{"formula": "Rb3KZn2Ge2", "sg": "Pm", "case": "point defect Vac_Ge^0 (site 2 of 2), 32-atom cell", "xc": "DD-r2SCANH", "total spin magnetic moment of the cell [μ_B]": 0.000, "largest on-site spin moment [μ_B]": 0.000}
{"formula": "monoclinic YNbO4", "case": "point defect Cd_Nb, 1 in 4", "xc": "r²SCAN", "total spin magnetic moment of the cell [μ_B]": 3, "largest on-site spin moment [μ_B]": 0.522}